Crystal	Theory	Remark	Result
single Ta atom adsorbed on Pt(111) at a biaxial strain of −1.5%	transition-state theory on r2SCAN+rVV10	not checked against measurements; the program warned about an electronic state; only a scale, as the barrier is under 3 kT	k_hop per path along the easiest direction (T = 400 °C) 2.3e+11 s⁻¹
single vanadium adatom on a bare TiN(100) surface	transition-state theory on rev-vdW-DF2 with r2SCAN+rVV10's prefactor	the same calculation in r2SCAN+rVV10 missed its lab check on barriers; the program warned about an electronic state	k_hop per path along the easiest direction (T = 25 °C) 1.7e+06 s⁻¹; k_hop per path along the easiest direction (T = 100 °C) 2.6e+07 s⁻¹; k_hop per path along the easiest direction (T = 250 °C) 5.7e+08 s⁻¹; k_hop per path along the easiest direction (T = 400 °C) 3.2e+09 s⁻¹